Formula & Space group & Case & Theory & Remark & Result \\
\hline
monoclinic H2 Na2 Te1 & C2/c & - & HSE06 & doubtful & hole eff. mass (directional harmonic avg.) 1.263 m₀ \\
Ge2SeTe & Pmn21 & - & vdW-DF3-opt1 & - & hole eff. mass (directional harmonic avg.) 0.227 m₀ \\
pre-perovskite PbTiO3 & I4/m & - & r2SCAN & - & hole eff. mass (directional harmonic avg.) 1.108 m₀ \\
hexagonal Ba3 P1 Sb2 & P-62m & - & r2SCAN & - & hole eff. mass (directional harmonic avg.) 0.639 m₀ \\
C6H8B2O4 & P-1 & - & r2SCAN+D4 & doubtful & hole eff. mass (directional harmonic avg.) 1.709 m₀ \\
SrAg2F8 & I422 & - & LDA & - & hole eff. mass (directional harmonic avg.) 3.005 m₀ \\
orthorhombic Ba1 O3 Sr3 & Imm2 & - & vdW-DF3-opt2 & doubtful: the gap is so narrow that the bands may be inverted & hole eff. mass (directional harmonic avg.) 0.493 m₀ \\
Ga4C2SSe & I-4 & on the lattice of Al4C2SSe & MS2 & - & hole eff. mass (directional harmonic avg.) 0.306 m₀ \\
CdHgZn6Te8 & Cm & -1.5% uniaxial strain along [010] & r2SCAN & - & hole eff. mass (directional harmonic avg.) 0.274 m₀; energy difference ΔE with respect to the unstrained lattice 1.317 meV/atom; uniaxial stress (tension positive) -0.885 GPa \\
CsCl-type CsBr & Pm-3m & -2.4% biaxial strain in the (110) plane, other dimensions held & vdW-DF2 & doubtful & hole eff. mass (directional harmonic avg.) 1.305 m₀ \\
hexagonal La2 Lu1 O6 Sc1 & P-6m2 & - & PBEsol & - & hole eff. mass (directional harmonic avg.) 1.626 m₀ \\
monoclinic C5 Fe1 O5 & C2/c & at 1 GPa & LDA & doubtful & hole eff. mass (directional harmonic avg.) 6.188 m₀ \\